CoGeTi (#62), Si on the Ge site (Si_Ge), 1-in-8 replacement / r2SCAN / average DOS within approximately ±0.4 eV of the Fermi level 0.705 states/eV per atom
La2Pt3InSi4 (C222), As substituting for Si (site 3 of 3), 1 in 12 / HSE06 / average DOS within approximately ±0.4 eV of the Fermi level 0.243 states/eV per atom
Sc6As2Se3S (C2) / HSE03 / average DOS within approximately ±0.4 eV of the Fermi level 0.391 states/eV per atom / formation energy referenced to the Immm phases of Sc3AsSe2 and Sc3AsS2 0.664 meV per atom
S4SbSc8Ta (#38) / TPSS / average DOS within approximately ±0.4 eV of the Fermi level 0.750 states/eV per atom
Ge3Y5 (#193), La on the Y site (La_Y) (8-fold site), 1-in-20 replacement / HSE06 / average DOS within approximately ±0.4 eV of the Fermi level 0.420 states/eV per atom
La10O3Sn4 (#139), neutral La monovacancy (V_La) (site 3 of 4), 34 atoms per supercell / r2SCAN / average DOS within approximately ±0.4 eV of the Fermi level 0.794 states/eV per atom
Fe2NbO9Sr3 (#164), neutral O interstitial (O_i), 45 atoms per supercell / PBEsol / average DOS within approximately ±0.4 eV of the Fermi level 0.242 states/eV per atom / spin polarisation near the Fermi level -39.99 % / cell spin magnetic moment 20.14 Bohr magnetons / maximum atom-resolved spin moment 2.816 Bohr magnetons
Br2Ca3Cu2O4 (#139) / HISS / average DOS within approximately ±0.4 eV of the Fermi level 0.109 states/eV per atom
GaNiZr (#189), Nb on the Zr site (Nb_Zr), 1-in-9 replacement / HISS / average DOS within approximately ±0.4 eV of the Fermi level 0.297 states/eV per atom
Al3Hf2Ni (#194) / LDA / average DOS within approximately ±0.4 eV of the Fermi level 0.843 states/eV per atom
MoSi (#129) / r2SCAN-L / average DOS within approximately ±0.4 eV of the Fermi level 0.366 states/eV per atom
C4HfNbTa2 (#25), neutral Hf monovacancy (V_Hf), 32 atoms per supercell / SOGGA / average DOS within approximately ±0.4 eV of the Fermi level 0.282 states/eV per atom
rock-salt ZrC (Fm-3m), Ir substituting for Zr, 1 in 16 / r2SCAN / average DOS within approximately ±0.4 eV of the Fermi level 0.266 states/eV per atom
As4Bi3Pt4Sb (#146) / PBEsol / average DOS within approximately ±0.4 eV of the Fermi level 0.227 states/eV per atom / formation energy referenced to the P213 phases of PtSbAs and PtBiAs 5.221 meV per atom
AgAuPd16 (#12) / PBEsol / average DOS within approximately ±0.4 eV of the Fermi level 1.635 states/eV per atom / formation energy referenced to the I4/mmm phases of Pd8Au and Pd8Ag -0.208 meV per atom
Pd6ScZr (#123) / r2SCAN (remark: doubtful) / average DOS within approximately ±0.4 eV of the Fermi level 0.287 states/eV per atom
Ge3LaRu (#107) / HSE06 / average DOS within approximately ±0.4 eV of the Fermi level 0.302 states/eV per atom
Y4CNO2 (I4/mmm) / PBEsol / average DOS within approximately ±0.4 eV of the Fermi level 0.204 states/eV per atom
In6Pd (#123), neutral In monovacancy (V_In) (site 1 of 3), 28 atoms per supercell / HSE06 / average DOS within approximately ±0.4 eV of the Fermi level 0.400 states/eV per atom
P2SSc6Te3 (#2), As on the P site (As_P), 1-in-6 replacement / SG4 / average DOS within approximately ±0.4 eV of the Fermi level 0.434 states/eV per atom
Ge4Nb3Ti3 (#38), neutral Ge monovacancy (V_Ge) (site 2 of 3), 40 atoms per supercell / r2SCAN / average DOS within approximately ±0.4 eV of the Fermi level 0.493 states/eV per atom
NbSc2Zn (#123), neutral Sc on the Nb site (Sc_Nb), 32 atoms per supercell / r2SCAN+SOC / average DOS within approximately ±0.4 eV of the Fermi level 0.863 states/eV per atom
PdTi2Zn (#139), Mg on the Ti site (Mg_Ti), 1-in-18 replacement / PBEsol / average DOS within approximately ±0.4 eV of the Fermi level 1.100 states/eV per atom
AuLa2Sb4 (#115), neutral Au monovacancy (V_Au), 28 atoms per supercell / HSE06 / average DOS within approximately ±0.4 eV of the Fermi level 0.337 states/eV per atom
SnSi4Ge5 (R3m), neutral Ge vacancy (site 2 of 5), 30-atom cell / HSE06 / average DOS within approximately ±0.4 eV of the Fermi level 0.160 states/eV per atom
rocksalt AsIn (#225), Si on the In site (Si_In), dopant: Si, 25% / r2SCAN / average DOS within approximately ±0.4 eV of the Fermi level 0.389 states/eV per atom
Ge2Nb2Ta (#127), In on the Ge site (In_Ge), 1-in-12 replacement / HSE06 / average DOS within approximately ±0.4 eV of the Fermi level 0.409 states/eV per atom
Ga2LaPdRh (#119), Zn on the Ga site (Zn_Ga), 1-in-10 replacement / PBEsol / average DOS within approximately ±0.4 eV of the Fermi level 0.593 states/eV per atom
BaGe2Rh3 (#191), As on the Ge site (As_Ge), 1-in-12 replacement / r2SCAN / average DOS within approximately ±0.4 eV of the Fermi level 0.330 states/eV per atom
Al2MnSi (#194), Sn on the Al site (Sn_Al), 1-in-16 replacement / mBEEF / average DOS within approximately ±0.4 eV of the Fermi level 0.409 states/eV per atom
CoO4Pt (#109), Al on the Co site (Al_Co), 1-in-4 replacement / HSE06 / average DOS within approximately ±0.4 eV of the Fermi level 0.116 states/eV per atom / spin polarisation near the Fermi level -93.54 % / cell spin magnetic moment 4 Bohr magnetons / maximum atom-resolved spin moment 0.357 Bohr magnetons
IrLa6P2Se3 (#2), neutral H interstitial (H_i), 36 atoms per supercell / r2SCAN / average DOS within approximately ±0.4 eV of the Fermi level 0.488 states/eV per atom